Computed values

magnesium monoxide, B_Mg-V_O complex, charge 0, spin 1/2, about Cs symmetry, nucleus: Mg with 5 O at 2.05 to 2.13 Å and 1 B at 2.48 Å, 2.48 Å from the atom with the most spin, mean of 2 alike; PBEsol on HSE06 geometries; quadrupole coupling eQVzz/h of ²⁵Mg: -0.82 MHz; net spin on the atom (in its Voronoi cell): 0.047 electrons